Calculated properties

Compound; Case; Method; Remark; Length of the new Ru-O bond in the product [Å]
methylated amorphous SiO2 (a model of SiOCH), with 2.8 Si-CH3 and 1.4 OH per nm²; reaction Ru(tmm)(CO)3 → Ru(tmm)(CO)2* + CO (Ru(tmm)(CO)3 = tricarbonyl(trimethylenemethane)ruthenium), 1.45 nm² cell; r2SCAN+rVV10; "one patch of a glass that a learned potential made; the slab may have a lower form"; 2.31